DFT results

We ran r2SCAN on a Si dangling bond bonded to two Si atoms and one Ge atom near the SiO$_2$/strained Si$_{0.75}$Ge$_{0.25}$(110) interface, Si$_{0.75}$Ge$_{0.25}$ at the in-plane lattice constant of Si (0.8 Å into the Si0.75Ge0.25 from interface 2, total charge 0, reaction: Si• + H2O → Si-OH + H) (remark: one path at one site in one model; the bonds that change differ from those named; the released atom ends up bonded, not free; not checked against measurements) and found that its apparent reaction barrier measured from the isolated neutral dangling bond and gaseous H$_2$O is 0.88 eV and its final-state energy, E$_{FS}$, with the bare neutral dangling bond and H$_2$O in the gas phase as the energy zero is 0.43 eV. When a silicon dangling bond back-bonded to three carbon atoms near the interface of SiO$_2$ on the polar basal faces of 4H-SiC (model #3) (0.6 Å into the 4H-SiC from interface 1, the Si face, (0001), of 4H-SiC against SiO2, total charge 0, reaction: Si• + H2O → Si-OH + H) is calculated with r2SCAN (remark: one path at one site in one model; the released atom ends up bonded, not free; the top is that of the reactants' approach, before the bond breaks; not checked against measurements), the apparent reaction barrier measured from the isolated neutral dangling bond and gaseous H$_2$O is -0.06 eV. When an O₂Si-back-bonded Si dangling bond near the SiO$_2$/Si(111) interface (1.4 Å into the amorphous SiO2 from interface 1, total charge 0, reaction: Si• + H2O → Si-OH + H) is calculated with r2SCAN+rVV10 (remark: one path at one site in one model; the bonds that change differ from those named; the released atom ends up bonded, not free; an end point may not be fully relaxed; only one step of a longer route, starting from an intermediate; not checked against measurements), the apparent reaction barrier measured from the isolated neutral dangling bond and gaseous H$_2$O is -0.72 eV and the final-state energy, E$_{FS}$, with the bare neutral dangling bond and H$_2$O in the gas phase as the energy zero is -1.39 eV.